r2SCAN+rVV10 predicts that a short-circuited ZrN(111)/Zn0.67Mg0.33O(0001)/ZrN(111) capacitor with a wurtzite film and Zr-terminated electrodes (8 cation planes thick, ordered alloy with zigzag chains of the rarer cation, rock-salt ZrN strained to fit the film, single domain, at the interface that the polarization points toward) (remark: not checked against measurements; an interface reacted) has an areal density of O(film)–Zr(electrode) contacts of 33.0 per nm², a shortest O(film)–Zr(electrode) distance of 2.18 angstrom, a mean contact distance between the film's oxygen and the electrode's zirconium atoms of 2.20 angstrom, an areal density of Zn(film)–Zr(electrode) contacts of 7.3 per nm², a shortest Zn(film)–Zr(electrode) distance of 3.55 angstrom and a mean contact distance between the film's zinc and the electrode's zirconium atoms of 3.55 angstrom.